DFT results

formula; space group; case; experiment; theory; remark; result
ordered AlP0.25As0.5Sb0.25; P-42m, no. 111; +1.2% uniaxial strain along [110]; -; GAM; -; calculated lowest direct band-gap energy E_dir 0.876 eV
orthorhombic LaTaO4; -; +1.5% biaxial strain in the (100) plane; -; PBEsol; -; "elastic strain energy 3.926 meV per atom; direction-averaged in-plane stress σip (positive for tension) 3.041 GPa"
In3Al2NAs4; R3m; -; -; SCAN+rVV10; doubtful: it includes the strain energy of another functional's geometry; enthalpy of formation -0.32 eV atom⁻¹
sodium cadmium aluminum sulfide NaCd2AlS4; I-42m, no. 121; -; -; PBEsol; -; enthalpy of formation -0.92 eV atom⁻¹
AlBNP; Pmc21; -1.5% biaxial strain in the (100) plane; -; PET-OMat-S+D3(BJ) (machine-learned potential); -; cell volume per atom 11.2 Å³ per atom
GaAl2As3; Imm2; at 1 GPa; -; PBEsol; without LO-TO splitting; highest optical phonon frequency at Γ 362 cm-1
zinc telluride ZnTe; -; +1.5% shear strain between [110] and [001]; unstrained ZnTe (F-43m): static permittivity = 10.1 (300 K); PBEsol; doubtful; static relative permittivity 11.5
intermetallic CdAgPt2In2; P-4m2, no. 115; -; -; vdW-DF-cx; -; enthalpy of formation -0.17 eV atom⁻¹